First-principles data

We ran HSE06 hybrid DFT on mercury on the magnesium site in B1 MgO (charge -1, spin 1/2, about Oh symmetry, nucleus: Mg with 6 O at 2.10 to 2.13 Å, 2.97 Å from the atom with the most spin, mean of 12 alike) and found that its ²⁵Mg quadrupolar coupling constant C$_{Q}$ is 2.72 MHz, its EFG asymmetry parameter η is 0.41, its Voronoi atomic spin population ρ is 0.004 electrons and its integrated s spin density inside the atomic PAW sphere is 0.001 electrons.